DFT results

formula; symmetry; functional; n⊥c (λ = 589 nm); real part of the refractive index for E ∥ c at 589 nm
K₃Li₂RhF₉; P3̄m1; r2SCAN shifted to the HSE06 gap; 1.74; 1.61